[HSE] Y3Sb2Se (C2/m, #12): theoretical E_gap = 0.00 eV
[HSE] KNdSe2 (R-3m, #166): theoretical E_gap = 2.67 eV
[GGA-PBEsol] LaGeTaO6 (P-31c, #163): theoretical E_gap = 3.58 eV
[optB88-vdW] HfGe3S2Se6 (Pm, #6): theoretical E_gap = 0.00 eV
[r2SCAN+rVV10] Zr2MoSi6 (C222): theoretical E_gap = 0.00 eV
[HSE] Pb2PtSeS2 (C2/c, #15): theoretical E_gap = 0.00 eV
[HSE] Cu2CdTiS4 (I-42m, #121), -1.5% uniaxial strain along [100], other dimensions held: theoretical E_gap = 1.76 eV
[evGW0@r2SCAN] In4GaP4Sb (Imm2), at 1.5 GPa: theoretical E_gap = 0.97 eV
[LDA+SOC] RaAgSF (P4/nmm, #129): theoretical E_gap = 0.99 eV
[PBEsol+U] Ba2TiTaO6 (P4/mmm, #123): theoretical E_gap = 0.00 eV
[DFT-LDA] BaCN2 (R-3m, #166): theoretical E_gap = 2.66 eV
[r²SCAN] La2AsTe (P4/mmm, #123): theoretical E_gap = 0.00 eV
[TASK] Cs2MgC2O6 (R-3m, #166): theoretical E_gap = 5.89 eV
[HSE] Ag2SrSnCl6 (R3, #146): theoretical E_gap = 4.34 eV
[CAM-B3LYP] Cd2Be2S3Se (Amm2, #38): theoretical E_gap = 5.26 eV
[evGW0@r2SCAN] HfSnO4 (Cmmm, #65): theoretical E_gap = 4.48 eV
[DFT-LDA] SiZrCN (R3m): theoretical E_gap = 0.00 eV
[HSE] Sn2SSe (Pmn21, #31): theoretical E_gap = 1.05 eV
[r²SCAN] SrAgAs (P63/mmc, #194) (remark: doubtful: the gap is so narrow that the bands may be crossed or inverted): theoretical E_gap = 0.08 eV
[evGW@r2SCAN] RbSc2Cl7 (Cmmm, #65): theoretical E_gap = 6.55 eV
[HSE06+D3(BJ)] Ti3S5Se (R3), on the lattice of Hf3S5Se: theoretical E_gap = 0.88 eV
[r²SCAN] MgMn6Se5Te2 (R3m, #160) (remark: not the ground state): theoretical E_gap = 0.47 eV
[HSE] TaCoAl (Imma, #74): theoretical E_gap = 0.00 eV
[DD-r2SCANH] orthorhombic Cd2SnO4, -2.4% biaxial strain in the (100) plane: theoretical E_gap = 2.98 eV